Calculated properties

With DFT (PBEsol), we obtain for RbSrSbCl6 in P312, No. 149 an E_form of -1.72 eV atom⁻¹.

Calculations on TiO2 in Pnma, No. 62 with HSE06 hybrid DFT (remark: doubtful: it includes the strain energy of another functional's geometry) yield an E_form of -3.17 eV atom⁻¹. Measurements on TiO2 (phase not stated) find a formation enthalpy of -944.7 kJ/mol (298 K).